Simulation summary

| crystal | symmetry | case | functional | remark | surface energy [J/m2] |
|---|---|---|---|---|---|
| Ca2FeReO6 | P21/c | (010) surface, 8.3 Å thick film | PET-OMat-S (machine-learned potential) | - | 1.0 |
| V2W | P-3m1 | (10-10) surface, 7.3 Å thick film | DFT-LDA | doubtful: it includes the strain energy of another functional's geometry | 3.2 |
| ScAlGe | P4/nmm | (100) surface, 15.4 Å thick film | DFT-LDA | doubtful: it includes the strain energy of another functional's geometry | 1.4 |
| MgLaNi2Si2 | P-3m1 | (11-20) surface, 4.1 Å thick film | HSE | doubtful: it includes the strain energy of another functional's geometry | 1.3 |
| Ag2GeO3 | Cmc21 | (100) surface, 4.8 Å thick film | GGA-PBEsol | - | 0.3 |
| Al2MnWO8 | Cmmm | (100) surface, 9.3 Å thick film | GGA-PBEsol | - | 2.2 |
| CaY8 | I4/mmm | (110) surface, 22.6 Å thick film | r2SCAN+SOC | doubtful: it includes the strain energy of another functional's geometry | 1.1 |
| CoPS | P21/c | (001) surface, 13.3 Å thick film | vdW-DF3-opt1 | doubtful: it includes the strain energy of another functional's geometry | 1.3 |
| MnCoPt2Ni2 | P2/m | (001) surface, 6.3 Å film | HISS | doubtful: it includes the strain energy of another functional's geometry | 1.4 |
| Cu2O3 | Fdd2 | (010) surface, 14.9 Å thick film | SevenNet-l3i5 (machine-learned potential) | - | 1.0 |
| Y3Co | Pnma | (100) surface, 10.3 Å thick film | HSE | doubtful: it includes the strain energy of another functional's geometry | 1.1 |
| Hf3TiBi2P2 | P3m1 | (11-20) surface, 3.8 Å thick film | GGA-PBEsol | - | 1.2 |